{"compound": "clean (0001) facet of Ru", "system": "reaction Ru(tmm)(CO)3 → Ru(tmm)(CO)2* + CO* (Ru(tmm)(CO)3 = tricarbonyl(trimethylenemethane)ruthenium) at a full inhibitor layer of pivalic acid (bound by tBuCOOH → C5H9O2* + ½ H2; 3.8 per nm²), less one molecule per cell,, simulation cell cross-section 1.57 nm²", "method": "r2SCAN+rVV10", "remark": "not checked against measurements; the inhibitors move aside, over an unknown barrier", "reaction energy (from the separated reactants to the adsorbed products) [eV]": -3.04}
{"compound": "two H sitting in one O vacancy of amorphous Ga-Zn oxide having Ga:Zn = 1:5", "system": "mean value over the sites", "method": "r2SCAN meta-GGA", "remark": "a learned potential made the glass; not checked against measurements", "reaction energy per H of filling the vacancy from H2 gas (negative if favourable) (charge 0 when empty and 0 when filled, Fermi level at the conduction band minimum) [eV]": -0.06, "reaction energy per H of filling the vacancy from H2 gas (negative if favourable) (charge +2 when empty and 0 when filled, Fermi level at the conduction band minimum) [eV]": -0.21}
{"compound": "(La,Ge):Hf0.5Zr0.5O2, tetragonal P42/nmc, 6.25% La plus 3.12% Ge cation-site substitution with compensating vacancies on 1.56% of O sites", "system": "zero pressure, one Zr15Hf14La2GeO63 SQS", "method": "DFT-LDA", "remark": "not checked against measurements", "shortest edge of the pseudocubic cell [Å]": 5.059, "middle edge of the pseudocubic cell [Å]": 5.061, "longest edge of the pseudocubic cell [Å]": 5.115}
{"compound": "bare TiN(100) vs. a-Al2O3, σ(OH) = 7.2 nm⁻²", "system": "initial uptake of WOCl4 with no inhibitor, precursor partial pressure 10 Pa", "method": "transition-state theory on optB88-vdW//r2SCAN+rVV10 (no better than guessing on published processes)", "remark": "r2SCAN+rVV10 missed its lab check on sticking probabilities; first steps on ideal surfaces, not a film's selectivity; one patch of a glass that a learned potential made; the slab has a lower form; this approach missed its lab check on selectivity; uptake on Al2O3 may be too high; uptake on TiN(100) may be too high", "log10 of the uptake rate on TiN(100) over that on Al2O3 (250 °C)": 0.0, "log10 of the uptake rate on TiN(100) over that on Al2O3 (400 °C)": 0.0, "log10 of the uptake rate on TiN(100) over that on Al2O3 (550 °C)": 0.0}
{"compound": "gaseous Ir(Me-amd)(CO)2⁻", "system": "doublet, anion of: dicarbonyl(N,N'-dimethylacetamidinato)iridium", "method": "ωB97X-D3(BJ)", "zero-point energy [eV]": 3.972}
{"compound": "the reaction Al(N(CH3)2)Cl2* → AlCl2* + N(CH3)2* on Al/Sc-terminated Al3Sc(111)", "method": "optB88-vdW//rev-vdW-DF2", "remark": "this method puts whole depositions too far uphill", "reaction energy (each species adsorbed separately) [eV]": 0.42}
{"compound": "Si(001)-2x1:H containing one P atom in the subsurface position right below the reaction site", "system": "reaction H(g) + H* → H2(g) (abstraction by a radical) at a surface Si atom, periodic surface cell, 2.36 nm²", "method": "r2SCAN+rVV10", "remark": "not checked against measurements", "adsorption energy before reaction (negative if bound) [eV]": -0.03, "reaction energy (from the separated reactants to the separated products) [eV]": -2.19, "reaction energy (from the separated reactants to the adsorbed products, before desorption) [eV]": -2.23, "desorption energy of the gaseous product [eV]": 0.04}
{"compound": "GeTe", "space_group": "R3m", "system": "polar rhombohedral structure, in tension along [10-10], other stresses relaxed", "method": "r2SCAN meta-GGA", "remark": "not checked against measurements; the functionals may not fail in the same way; the crystal gives way abruptly", "engineering tensile strain at the peak stress [%]": 2.1}
{"compound": "zirconium monocarbide (ZrC)", "space_group": "Fm-3m", "system": "H bound to the Zr vacancy, H coordinated to 5 Zr, host C in off-lattice positions, vacancy formation energy included, H referenced to H2 gas and removed Zr to elemental Zr", "method": "PBEsol on rescaled r2SCAN geometries", "remark": "not checked against measurements", "solution energy (without zero-point energy) [eV]": 6.60, "solution energy (with zero-point energy from r2SCAN) [eV]": 6.63}
{"compound": "the reaction SiHBr2* → SiBr2* + H* on Si-terminated tetragonal MoSi2(112)", "method": "RPBE//rev-vdW-DF2", "activation barrier from the adsorbed reactant [eV]": 0.61}
{"compound": "product complex of the gas-phase reaction Ru(cyclo[CHCHCHCHN])(EtCp) + SiH(NH2)3 → RuH(cyclo[CHCHCHCHN]) + Si(NH2)3(cyclo[C(CH2CH3)CHCHCHCH])", "system": "singlet; second reactant: a molecular model of a hydride on nitride; surface modeled: silicon nitride", "method": "PBE0-D3(BJ)//ωB97X-D3(BJ)", "remark": "not checked against measurements", "enthalpy at 298 K relative to the separated reactants [kJ/mol]": 85.3}
{"compound": "RhSn2", "space_group": "I4/mcm", "system": "r2SCAN-relaxed structure", "method": "HSE06 hybrid DFT", "ballistic conductance per area (across the (001) plane) [×10¹⁵ S/m²]": 0.436, "ballistic conductance per area (across the (100) plane) [×10¹⁵ S/m²]": 0.552, "ballistic conductance per area (across the (110) plane) [×10¹⁵ S/m²]": 0.523, "ballistic conductance per area (across the (101) plane) [×10¹⁵ S/m²]": 0.479, "ballistic conductance per area (across the (111) plane) [×10¹⁵ S/m²]": 0.489}
{"compound": "amorphous InGaZnO4 of low density (4.75 g/cm³)", "system": "O atom (bonded to 1 In, 1 Ga and 1 Zn; 3.74 Å from the defect) at an O vacancy (charge 0; the missing O was bonded to 1 In and 3 Zn; nearest metals Zn at 1.6 Å, In at 1.6 Å, Zn at 2.3 Å, Zn at 3.0 Å and Zn at 3.1 Å)", "method": "r2SCAN meta-GGA", "remark": "not checked against measurements; a learned potential made the glass; includes a lasting rearrangement of the glass; with the core hole its sign may differ", "initial-state O 1s binding-energy shift (relative to its element's mean in the defect-free film) [eV]": 0.15, "initial-state O 1s binding-energy shift (relative to the same atom without the defect) [eV]": -0.33}
{"compound": "uncovered (111) face of rhodium", "system": "surface Rh atom (bonded to 9 Rh, and to F of the adsorbate; level with the adsorbate-free surface's top heavy atom; one of 8 alike) beside reacted ClF3 (split into Cl (on Rh) and 3 × F (on Rh)), adsorbed at an areal density of 1.01/nm²", "method": "r2SCAN+rVV10", "remark": "other products may be lower", "shortest bond length Rh-Rh [Å]": 2.58, "longest bond length Rh-Rh [Å]": 2.73, "bond length Rh-F (to the adsorbate) [Å]": 2.19}
{"compound": "the reaction CHC* + O* → C2* + OH* on Mo(110)", "method": "rev-vdW-DF2", "remark": "this method missed its lab check", "activation barrier from the separately adsorbed reactants [eV]": 1.70}
{"compound": "aqueous conversion of [Ni(OH)3(H2O)3] (octahedral, doublet) to [Ni(OH)3(H2O)2] (trigonal bipyramidal, quartet)", "system": "reaction balanced with liquid water", "method": "PBE0-D3(BJ)/SMD//B3LYP-D4 with no outer waters", "remark": "not checked against measurements", "standard Gibbs energy change at 25 °C [kJ/mol]": -11.4}
{"compound": "Ge(OEt)4 adsorbed on α-cristobalite SiO2(101) with 4.9 single silanols per nm²", "system": "0.61 intact molecules per nm²", "method": "RPBE-D3//r2SCAN+rVV10", "remark": "the same calculation in r2SCAN+rVV10 missed its lab check", "adsorption energy (negative if bound) [eV]": -1.14}
{"compound": "aqueous conversion of [Cu(C2H7NO)(H2O)2]⁺ (T-shaped, singlet, ligand bound by 1 amine N, protonated at alcohol O) to [Cu(C2H7NO)(H2O)]⁺ (T-shaped, singlet, ligand bound by 1 alcohol OH and 1 amine N, protonated at coordinated alcohol O)", "system": "balanced by liquid water; ligand, in any protonation state: ethanolamine", "method": "ωB97M-V/SMD//B3LYP-D4 with no outer waters", "remark": "not checked against measurements", "standard Gibbs energy change at 25 °C [kJ/mol]": -11.4}
{"compound": "the gas-phase dissociative ionization e⁻ + MgF2 → MgF⁺ + F + 2 e⁻", "method": "ωB97M-V//ωB97X-D3(BJ)", "remark": "not checked against measurements", "thermochemical threshold energy at 0 K [eV]": 13.76}
{"compound": "adsorbed C2H6 on clean MgO(100)", "system": "0.71 intact molecules per nm²", "method": "ωB97M-V//r2SCAN+rVV10", "adsorption energy (negative if bound) [eV]": -0.26}
{"compound": "clean (110) facet of W", "system": "reaction HfCp(NMe2)3 → Hf(NMe2)3* + C5H5* (HfCp(NMe2)3 = (cyclopentadienyl)tris(dimethylamido)hafnium), simulation cell cross-section 1.13 nm²", "method": "r2SCAN+rVV10", "remark": "not checked against measurements", "reaction energy (from the separated reactants to the adsorbed products) [eV]": -3.77}
{"compound": "migration of atomic oxygen out toward the Al-terminated (001) face of θ-phase CuAl2", "system": "1.4 O/nm², most stable site at 2.15–5 Å depth → most stable site at depth ≤ 2.15 Å", "method": "r2SCAN+rVV10 + harmonic transition-state theory on rescaled rev-vdW-DF2 geometries and vibrations", "remark": "not checked against measurements", "log10 of the rate constant in s⁻¹ (200 °C)": -1.4, "log10 of the rate constant in s⁻¹ (300 °C)": 1.1, "log10 of the rate constant in s⁻¹ (400 °C)": 2.9}
{"compound": "breakup of the adsorbed acetylacetonate complex Al(CH3CH(CH2)CH3)(acac) into the adsorbates Al(acac) and CH3CH(CH2)CH3 on aluminum/nickel-terminated NiAl(110)", "system": "acac: acetylacetonate", "method": "r2SCAN+rVV10//rev-vdW-DF2", "remark": "the same calculation in rev-vdW-DF2 missed its lab check", "activation barrier from the adsorbed reactant [eV]": 0.92}
{"compound": "titanium disilicide (TiSi2)", "space_group": "Cmcm", "system": "randomly distributed O interstitials, 6.1 for every 100 atomic sites of the perfect crystal", "method": "LDA on PBEsol geometries", "density of states at the Fermi level [states/(eV atom)]": 0.35}
{"compound": "4H-silicon carbide", "system": "fluorine dopant on a carbon site, 4H polytype, charge +2, spin 1/2, on the quasi-cubic site of C, about Cs symmetry, nucleus: Si with 3 C at 1.82 to 1.85 Å and 1 F at 1.87 Å, 3.52 Å from the atom with the most spin", "method": "HSE06 hybrid DFT", "remark": "this charge is never the stable one; the isotropic part lacks core polarization", "isotropic ²⁹Si hyperfine coupling a [MHz]": -15.0, "axial ²⁹Si hyperfine coupling b (A∥ = a + 2b) [MHz]": -5.81}
{"compound": "diniobium nitride (Nb2N)", "space_group": "P-31m", "system": "Al in solid solution, element-rich limits at μi = μi(pure element) or where a vacancy formation energy reaches zero, other compounds neglected", "method": "RPBE on r2SCAN geometries", "remark": "the same calculation in r2SCAN missed its lab check", "equilibrium activation energy of diffusion by Nb vacancies, from its most stable site (Nb-rich) [eV]": 5.49, "equilibrium activation energy of diffusion by Nb vacancies, from its most stable site (N-rich) [eV]": 4.27}
{"compound": "Cl-adsorbed Ir(111) (θ = 11.8 Cl/nm², initially adsorbate-free surface)", "system": "reaction Cl(g) → Cl(surface), 0.76 nm^2 surface supercell", "method": "r2SCAN+rVV10", "remark": "this method missed its lab check; a rebuilt layer, which a real surface needn't reach", "mean reaction energy (from zero up to this coverage) [eV]": -2.81}
{"compound": "CuAu-ordered Ga0.5Al0.5As", "system": "tungsten in an interstitial position, ordered phase of the alloy, optimal growth conditions for incorporation, W chemical potential 0 eV relative to its elemental reference", "method": "r2SCAN with HSE06 band edges", "remark": "a lower state may be missing; an unsure finite-size correction; not checked against measurements", "formation energy with Fermi level at valence band top (charge +3) [eV]": 3.26}
{"compound": "the transition state of the gas-phase ligand exchange Si(CH3)3(N(CH3)2) + Zn(C2H5)2 → Si(CH2CH3)(CH3)2(N(CH3)2) + Zn(C2H5)(CH3)", "system": "singlet path", "method": "ωB97X-D3(BJ)", "magnitude of the imaginary frequency [cm-1]": 176, "N-Zn distance (additional bond between the two reactants) [Å]": 2.01, "N-Zn Mayer bond order (additional bond between the two reactants)": 0.49, "total Hirshfeld charge on the first reactant's atoms [e]": -0.12}
{"compound": "gas-phase reaction SbF3 + H2O → SbF2(OH) + HF", "method": "r2SCAN-D4//PBE0-D3(BJ)", "remark": "not checked against measurements", "reaction enthalpy at 298 K [kJ/mol]": 30.1}
{"compound": "two-atom system of uncharged Mn and Ir in free space", "system": "lowest state found, impact parameter b = 0, vs. Ecm", "method": "scalar-relativistic r2SCAN", "remark": "not checked against measurements", "distance of closest approach (at 300 eV) [Å]": 0.852, "distance of closest approach (at 1000 eV) [Å]": 0.643, "distance of closest approach (at 3000 eV) [Å]": 0.4651}
{"compound": "a-HfO2 with an OH site density of 6.7 sites/nm²", "system": "H2O adsorbed on a full inhibitor layer of (dimethylamino)trimethylsilane (bound by SiMe3(NMe2) + H* → SiC3H9* + C2H7N; 2.5 per nm²), simulation cell cross-section 1.19 nm²", "method": "HSE06-D3(BJ)//r2SCAN+rVV10", "remark": "r2SCAN+rVV10 missed its lab check on layers' densities and losses; one patch of a glass that a learned potential made", "molecular adsorption energy (negative if bound) [eV]": -0.88}